Calculated properties

Formula  Case  Functional  Remark  Ground-state Bader charge of Zr [e]  Zr Bader charge (core-hole state, incl. hole charge) [e]
hydroxylated monoclinic ZrO₂ (-111) facet with 4.5 μ-OH groups per nm²  surface Zr atom (bonded to 6 O, and to O of the adsorbate; 1.8 Å below the adsorbate-free surface's top heavy atom) beside intact adsorbed MoO2Cl2, adsorption density 0.75 nm⁻²  r2SCAN on r2SCAN+rVV10 geometries  a bond of the surface opens  2.64  2.70